DFT results

[PBEsol on HSE06 geometries] aluminium nitride, vacancy–Ga complex (V_{N}–Ga_{Al}), charge -2, spin 1/2, about Cs symmetry, nucleus: N with 4 Al at 1.86 to 1.94 Å, 3.55 Å from the atom with the most spin, mean of 2 alike: isotropic ¹⁴N hyperfine coupling a = 25.3 MHz, axial ¹⁴N hyperfine coupling b (A∥ = a + 2b) = 2.18 MHz, quadrupole coupling eQVzz/h of ¹⁴N = -0.22 MHz, net spin on the atom (in its Voronoi cell) = 0.054 electrons